PBEsol gives B2 PdCu (space group Pm-3m) a density of states within about 0.4 eV of the Fermi level of 1.167 states/eV per atom.
PBEsol predicts that YAuSe2 (space group C2/m) has a volume of 29.5 Å³/atom.
PET-OMat-S (machine-learned potential) gives YAu4Sn (space group P6/mmm) a volume of 21.2 Å³/atom.
r2SCAN+D3(BJ)-ATM predicts that Ti2Pt2GeSn (space group R3m) has a formation energy of -0.94 eV/atom.